Formula; Space group; System; Theory; Result
CrN2; P-6m2, #187; -; HSE; calculated direct gap Eg,dir 1.015 eV
Y2W; I4/mmm; at 4 GPa; r²SCAN; "near-Fermi-level density of states (DOS, window half-width ≈ 0.2 eV) 1.368 states/eV per atom; ⟨vF⟩ 3.576 10⁵ m/s"
Pt3MgLiSi; R3m, #160; -; LDA; calculated VBM–CBM gap 0.00 eV
Ruddlesden-Popper SnBa2O4; I4/mmm, #139; +2% [110] uniaxial strain; GGA-PBEsol; CBM effective mass 0.39 m_0